Calculated properties

ScGa3O6 [R3] / GGA-PBE (remark: doubtful: it includes the strain energy of another functional's geometry) / energy of mixing from Sc2O3 and Ga2O3 in the R-3c structure 20.86 meV/atom
ScGaO3 [R3c] / SevenNet-0 (machine-learned potential) / energy of mixing from Sc2O3 and Ga2O3 in the R-3c structure 23.47 meV/atom